Computed values

With SevenNet-0 (machine-learned potential), we obtain for GaAgZr (C2/m) a V/N of 18.9 Å³ per atom.